DFT results

[DFT-r2SCAN] altaite (PbTe), vanadium at the Pb position, on 1 of 16 sublattice sites: total spin magnetic moment of the cell = 3 μ_B, largest atomic spin magnetic moment = 2.837 μ_B
[TASK] C1 Ni1 O5 (P1, #1), atomically thin sheet, 1-layer (remark: doubtful: the run may have ended in a false, metastable or unconverged electronic or spin state): largest atomic spin magnetic moment = 1.423 μ_B
[r²SCAN+rVV10] Ga8 N3 P3 Sb2 (Cm, #8): electronic density of states near the Fermi level (within about 0.4 eV) = 0.087 states/eV per atom
[HSEsol] Hf3N4 (C2/m), (001) surface, 5.4 Å film: computed energy band gap = 2.77 eV [experiment: bulk Hf3N4 (cubic (c-Hf3N4), I-43d): band gap 1.8 eV]